DFT results

| compound | space group | system | method | result |
|---|---|---|---|---|
| Ga2Ni12FeSb | I4/mmm, no. 139 | - | DFT-r2SCAN | net moment 0.49 μB/atom |
| B33 NiHf | - | (010) slab, non-spin-polarized | DFT-r2SCAN | work function 3.97 eV |